First-principles data

compound, space group, functional, net magnetic moment μ [μB per atom]
lithium palladium aluminum silicide (LiPdAlSi), "F-43m, no. 216", r²SCAN, 0.00
hexagonal Li2O2, P63/mmc, r²SCAN+rVV10, 0.00
Cd1 I2 O2 Pb2, "C2/m, no. 12", rev-vdW-DF2, 0.00
strontium gallium niobium oxide (Sr₂GaNbO₆), "R-3, no. 148", r²SCAN, 0.00
sodium fluoride (NaF), "Cmcm, no. 63", r²SCAN+rVV10, 0.00
thallium platinum selenide (TlPtSe), "P2₁3, no. 198", r²SCAN, 0.00
CsAgZrSe3, Cmcm, r²SCAN+rVV10, 0.00
strontium nickel silicide (Sr₂Ni₅Si₃), "Ibam, no. 72", r²SCAN+rVV10, 0.00
cobalt molybdenum nitride (CoMoN₂), "P-6m2, no. 187", r²SCAN, 0.00
Rb2Mg(CO3)2, R-3m, r²SCAN, 0.00
Ge1 O4 S1, "Pnma, no. 62", HSE, 0.00
Zn2(TeO3)Cl2, Pccn, r²SCAN+D4, 0.00
Cs1 H1 O6 Ta2, "Cc, no. 9", r²SCAN, 0.00
thallium strontium bismuth chloride (TlSrBiCl₆), "Imm2, no. 44", r²SCAN+rVV10, 0.00
Hg-Pb-Sn compound Hg₂PbSn, "P4/mmm, no. 123", r²SCAN, 0.00
Cu1 Lu1 S1 Se1, "P3m1, no. 156", r²SCAN, 0.00